Simulation summary

Formula; Space group; Theory; Result
RbIn2AcBr6; R3; r2SCAN+rVV10; CBM effective mass 1.20 m₀
La4Rh2Au5; P2/m; DFT-r2SCAN; "elastic stiffness C11 133 GPa; elastic stiffness C12 54.5 GPa; elastic stiffness C13 67.2 GPa; elastic stiffness C22 102 GPa; elastic stiffness C23 46.7 GPa; elastic stiffness C33 71.9 GPa"
CrIr3; P63/mmc; DFT-r2SCAN; "colour parameter L* 84; a* coordinate in CIELAB color space -2; b* value -3; CIELAB chroma C* 4"
FeRhPdPt; I-4m2; DFT-r2SCAN; D(EF) 0.53 per eV per atom